Calculations on trigonal Ni2Co3Ru in P3m1, trigonal with PET-OMat-S (machine-learned potential) yield an E_form of 0.1 eV per atom. Calculations on a (1 1 0) slab of tetragonal Zn4MgO5 in I4/mmm, tetragonal (4.3 Å thick layer) with B3LYP yield an ionization potential (IP) of 5.9 eV. With r²SCAN, we obtain for B3 beryllium telluride a volume of 23 Å³ per atom. Calculations on monoclinic In3AlHg2Te8 in C2, monoclinic with PBEsol yield an E_form of -0.3 eV per atom. With r²SCAN, we obtain for the (100) surface of KCdSb in P4/nmm (14.4 Å film) an average nearest-neighbour interatomic distance of 3.111 Å, a height difference between the highest and lowest nuclei in the film of 12.28 Å and a closest atom–atom distance of 2.806 Å. With PBEsol, we obtain for the point defect Ga(Si) in monoclinic zirconium orthosilicate (ZrSiO4) in C2, monoclinic (16.7% Ga-doped) a total spin moment per cell of 1 μB and a highest spin moment of any atom of 0.367 μB. Experimentally, Co2SiO4 (Pnma) has an ordered moment of 3.87 μB (single crystal, for Co, Co1 site (4a), neutron diffraction). With AM05, we obtain for tetragonal cobalt(II) orthosilicate (Co2SiO4) in I4_1/amd, tetragonal a DOS within ~0.4 eV of E_F of 0.584 states/eV per atom, a spin polarization near the Fermi level of -98.83 % and a highest spin moment of any atom of 2.576 μB. Calculations on the point defect In(Ga)^{×} (next to 4 As) in trigonal Ga2InNAs2 in P3m1, trigonal (pure-element reservoirs, 24-atom supercell) with MACE-MPA-0 (machine-learned potential) yield a defect formation energy of 0.6 eV. Calculations on orthorhombic diplatinum silicide (Pt2Si) in Fmmm, orthorhombic (+1.2% biaxial strain in the (110) plane) with PBEsol yield a DOS within ~0.4 eV of E_F of 0.268 states/eV per atom. Calculations on the (11-20) surface of Si2CGe in R3m (6.9 Å film) with WC (remark: doubtful: it includes the strain energy of another functional's geometry) yield a γ_surf of 0.8 J/m^2. Calculations on hexagonal Mg2PbS3O12 in P6_3/m, hexagonal with PBE yield a calculated E_g of 4.2 eV. When ZnSe (F-43m) is measured, the ionisation energy is 6.7 eV (approximate). Calculations on a (10-10) slab of wurtzite zinc(II) selenide (10.4 Å thick layer) with PBEsol yield an ionization potential (IP) of 5.6 eV.